DFT results

Task: estimate the PBE0-D3(BJ)//ωB97X-D3(BJ) result for the gas-phase dissociative electron attachment e⁻ + SiH2(iBu) → SiH(iBu)⁻ + H (remark: not checked against measurements).
Answer: 0 K thermochemical threshold energy 2.02 eV